Simulation summary

Pt₅Rh₃ (No. 119) / DFT-r2SCAN / spontaneous magnetization: 0.34 T / spin polarization at the Fermi level: 21 %